According to optB88-vdW//r2SCAN+rVV10, tetrakis(dimethylamido)hafnium adsorbed on a full inhibitor layer of (dimethylamino)dimethyl(3,3,3-trifluoropropyl)silane (bound by SiMe2(C2H4CF3)(NMe2) + H* → SiC5H10F3* + C2H7N; 1.7 per nm²), less one molecule per cell, on amorphous HfO2 with 6.7 OH/nm² (1.19 nm² cell) (remark: not checked against measurements; one patch of a glass that a learned potential made) has a molecular adsorption energy (negative if bound) of -1.57 eV.